[DD-r²SCAN] wurtzite aluminum nitride (P63mc, No. 186), Zn dopant on an Al site paired with an Y dopant on an Al site (Zn_Al–Y_Al), in its lowest form at each charge (remark: not checked against measurements): V_rel (q = 0) = 15.5 Å3, rate of change of formation energy with (001) in-plane biaxial tensile strain at charge 0 = -421 meV/%, strain sensitivity of the defect formation energy under [100] uniaxial tensile stress, signed minimum over orientations (q = 0) = -154 meV/%, strain derivative of the defect formation energy for uniaxial stress along [100] (tensile strain positive), charge state 0, maximum over defect orientations = -142 meV/%
[HSE06] ferroelectric orthorhombic hafnium oxide, La dopant on a Hf site paired with a C dopant on an O site (La_Hf–C_O), in its lowest form at each charge (remark: not checked against measurements): V_rel (q = 0) = 17.1 Å3
[HSE06] 4H-silicon carbide, vacant C site paired with a Ge dopant on a Si site (Va_C–Ge_Si), in its lowest form at each charge (remark: not checked against measurements): defect relaxation volume in charge state +1 at EF = E_VBM = 1.0 Å3, relaxation volume at charge +1, Fermi level at the bottom of the conduction band = 1.4 Å3, biaxial strain coefficient of the formation energy ((001) plane, tensile strain positive) in charge state +1, Fermi energy at the valence-band maximum = -38 meV/%, lowest slope of formation energy vs. tensile strain among defect orientations, uniaxial stress along [100], charge +1, Fermi level at the valence band maximum = -34 meV/%, max ∂E_form/∂ε for [100] uniaxial stress, tension positive, maximum taken over orientations, charge state q = +1, εF = VBM = 22 meV/%
[r2SCAN] theta-Al2O3 (C2/m), interstitial Be, in the lowest form on its migration path (remark: a rival form or path lies close; not checked against measurements): defect relaxation volume in charge state +2 at EF = E_VBM = 5.5 Å3, relaxation volume at charge +2, Fermi level at the bottom of the conduction band = 19.9 Å3